First-principles data

| compound | symmetry | functional | formation energy [eV/atom] |
|---|---|---|---|
| K$_{2}$SnBr$_{3}$I$_{3}$ | Fmm2, No. 42 | DFT-PBE | -1.12 |